First-principles data

[PBEsol] AuRbS₂O₈ (space group P1̄), neutral Hᵢ, 36-atom cell, from the pure elements: formation enthalpy = -0.28 eV
[HSE06] Zn₇S₅Te₂ (space group Cm), neutral Vac(Zn) (site 3 of 7), 28-atom cell, from the pure elements (remark: doubtful: it includes the strain energy of another functional's geometry): formation enthalpy = 3.66 eV
[LDA] ordered Mg₁.₅Zn₀.₅SnO₄ (space group Imm2), neutral Snᵢ, 28-atom cell, from the pure elements (remark: doubtful: it includes the strain energy of another functional's geometry): formation enthalpy = 5.26 eV
[MS0] GdMg₃ (space group Fm3̄m), neutral Vac(Gd), 32-atom cell, Mg-rich (remark: not the ground state; doubtful: it includes the strain energy of another functional's geometry): formation enthalpy = -0.06 eV
[LDA] Ga₆TeSe₅ (space group P3m1), neutral Vac(Ga) (site 5 of 6), 36-atom cell, from the pure elements (remark: doubtful: it includes the strain energy of another functional's geometry): formation enthalpy = 2.48 eV
[r2SCAN+D3(BJ)] Sn₂TeSe₆, neutral Te(Sn) in a sheet, 27-atom cell, from the pure elements: formation enthalpy = 1.45 eV
[HSE06] Sc₃AsTe₂ (space group C2/c), neutral Vac(Sc) (site 1 of 2), 36-atom cell, from the pure elements (remark: doubtful: it includes the strain energy of another functional's geometry): formation enthalpy = 0.93 eV
[r2SCAN+SOC] ZrNiAuAl (space group P-6m2), neutral Au vacancy, 32-atom cell, from the pure elements (remark: doubtful: it includes the strain energy of another functional's geometry): formation enthalpy = 2.26 eV
[r²SCAN] AuV₄C₂S (space group P6̄m2), neutral Va(S), 32-atom cell, from the pure elements: formation enthalpy = 2.16 eV
[TM] ordered HfSnS₂.₅Se₁.₅ (space group P3m1), neutral Hfᵢ, 48-atom cell, from the pure elements (remark: doubtful: it includes the strain energy of another functional's geometry): formation enthalpy = -1.22 eV
[MACE-MPA-0+D3(BJ) (machine-learned potential)] Al₃Ga₄As₇ (space group C2), neutral Vac(Ga) (site 1 of 2), 28-atom cell, from the pure elements: formation enthalpy = 2.89 eV
[LDA] ordered In₀.₈₇₅Ga₀.₁₂₅P₀.₅As₀.₅ (space group Pmm2), neutral Pᵢ, 32-atom cell, from the pure elements (remark: doubtful: it includes the strain energy of another functional's geometry): formation enthalpy = 2.35 eV
[r2SCAN+D3(BJ)] CrTe₂I (space group C2/m), neutral I(Te) (next to 1 Cr and 2 Te), 24-atom cell, from the pure elements: formation enthalpy = 0.35 eV
[r2SCAN+rVV10] TiTa2NbCo8 (space group Pmm2), neutral Co-on-Ta antisite (next to 12 Co, 2 Nb and 2 Ta), 24-atom cell, from the pure elements (remark: doubtful: it includes the strain energy of another functional's geometry): formation enthalpy = 0.52 eV
[SCAN+rVV10] TiScP (space group P4/nmm), neutral Nᵢ, 48-atom cell, from the pure elements (remark: doubtful: it includes the strain energy of another functional's geometry): formation enthalpy = -2.10 eV
[HSE06] GaY₈P₃Se₄ (space group R3̄m), neutral Vac(P), 32-atom cell, from the pure elements (remark: doubtful: it includes the strain energy of another functional's geometry): formation enthalpy = 4.40 eV
[BLYP] AuCu3-type UPb3 (space group Pm-3m), neutral U vacancy, 32-atom cell, U-rich (remark: not the ground state; doubtful: it includes the strain energy of another functional's geometry): formation enthalpy = -0.95 eV
[r²SCAN] Ta2Mo2Se5Te3 (space group P3m1), neutral Ta interstitial, 36-atom cell, from the pure elements (remark: doubtful: it includes the strain energy of another functional's geometry): formation enthalpy = 1.83 eV
[PBEsol] Al₅Cu₂Ag (space group Cm), neutral Vac(Cu) (next to 2 Ag, 5 Al and 5 Cu), 24-atom cell, from the pure elements: formation enthalpy = 0.83 eV
[r²SCAN] Al₂Ga₃Y (space group P3̄m1), neutral Vac(Ga) (14-fold site), 36-atom cell, from the pure elements (remark: doubtful): formation enthalpy = 0.76 eV
[r²SCAN] Zn₂Ni₆C (space group P4/mmm), neutral Oᵢ, 36-atom cell, from the pure elements: formation enthalpy = 0.42 eV
[PET-OMat-S (machine-learned potential)] CaCu12 (space group C2/m), neutral C interstitial, 26-atom cell, Ca-rich: formation enthalpy = 1.83 eV
[WC] AuYSi (space group P6₃mc), neutral Vac(Au), 24-atom cell, from the pure elements (remark: doubtful: it includes the strain energy of another functional's geometry): formation enthalpy = 2.20 eV
[HSE06] Cu₄AgCa (space group F4̄3m), neutral Ag(Ca), 24-atom cell, from the pure elements (remark: doubtful: it includes the strain energy of another functional's geometry): formation enthalpy = 0.79 eV